Calculated properties

At the a learned potential, which relaxed it where DFT didn't level, Ti$_4$RhN$_3$ in R$\bar{3}$m, No. 166 shows a MLFF-relaxed volume of 10.82 Å^3/atom, a MLIP formation energy of the MLIP-relaxed structure of -1.498 eV/atom and a MLIP E$_{hull}$ (MLIP-relaxed structure) of 47 meV/atom.
According to a learned potential, which relaxed it where DFT didn't, SnPdZrLi in F$\bar{4}$3m, No. 216 has a MLFF-relaxed volume of 17.06 Å^3/atom, a MLIP formation energy of the MLIP-relaxed structure of -0.607 eV/atom and a MLIP E$_{hull}$ (MLIP-relaxed structure) of 97 meV/atom.
According to a learned potential, which relaxed it where DFT didn't, Bi$_2$PbI in P$\bar{3}$m1, No. 164 has a MLFF-relaxed volume of 36.15 Å^3/atom, a MLIP formation energy of the MLIP-relaxed structure of -0.115 eV/atom and a MLIP E$_{hull}$ (MLIP-relaxed structure) of 114 meV/atom.
According to a learned potential, which relaxed it where DFT didn't, InRu$_2$Y$_2$ in P4/mbm, No. 127 has a MLFF-relaxed volume of 20.92 Å^3/atom, a MLIP formation energy of the MLIP-relaxed structure of -0.375 eV/atom and a MLIP E$_{hull}$ (MLIP-relaxed structure) of 64 meV/atom.
At the a learned potential, which relaxed it where DFT didn't level, Zn$_3$Ni$_2$Mg$_4$Si$_3$ in P$\bar{6}$m2, No. 187 shows a MLFF-relaxed volume of 15.34 Å^3/atom, a MLIP formation energy of the MLIP-relaxed structure of -0.129 eV/atom and a MLIP E$_{hull}$ (MLIP-relaxed structure) of 144 meV/atom.
At the a learned potential, which relaxed it where DFT didn't level, NbScO$_4$ in P2/c, No. 13 shows a MLFF-relaxed volume of 13.01 Å^3/atom, a MLIP formation energy of the MLIP-relaxed structure of -3.360 eV/atom and a MLIP E$_{hull}$ (MLIP-relaxed structure) of 34 meV/atom.
At the a learned potential, which relaxed it where DFT didn't level, W2TcAlSi5 in I4mm shows a MLFF-relaxed volume of 13.37 Å^3/atom, a MLIP formation energy of the MLIP-relaxed structure of -0.403 eV/atom and a MLIP E$_{hull}$ (MLIP-relaxed structure) of 9 meV/atom.
At the a learned potential, which relaxed it where DFT didn't level, RhTi$_4$N$_2$ in I4/mmm, No. 139 shows a MLFF-relaxed volume of 12.12 Å^3/atom, a MLIP formation energy of the MLIP-relaxed structure of -1.279 eV/atom and a MLIP E$_{hull}$ (MLIP-relaxed structure) of 42 meV/atom.
According to a learned potential, which relaxed it where DFT didn't, VCdSbO$_6$ in P312, No. 149 has a MLFF-relaxed volume of 11.86 Å^3/atom, a MLIP formation energy of the MLIP-relaxed structure of -1.807 eV/atom and a MLIP E$_{hull}$ (MLIP-relaxed structure) of 106 meV/atom.
At the a learned potential, which relaxed it where DFT didn't level, Ta2Mn3NiH3 in R3m shows a MLFF-relaxed volume of 9.73 Å^3/atom, a MLIP formation energy of the MLIP-relaxed structure of -0.032 eV/atom and a MLIP E$_{hull}$ (MLIP-relaxed structure) of 109 meV/atom.
At the a learned potential, which relaxed it where DFT didn't level, ReCaH$_8$ in Amm2, No. 38 shows a MLFF-relaxed volume of 8.53 Å^3/atom, a MLIP formation energy of the MLIP-relaxed structure of -0.079 eV/atom and a MLIP E$_{hull}$ (MLIP-relaxed structure) of 127 meV/atom.
At the a learned potential, which relaxed it where DFT didn't level, Sn$_4$AgSb$_4$P in R$\bar{3}$m, No. 166 shows a MLFF-relaxed volume of 25.47 Å^3/atom, a MLIP formation energy of the MLIP-relaxed structure of 0.034 eV/atom and a MLIP E$_{hull}$ (MLIP-relaxed structure) of 70 meV/atom.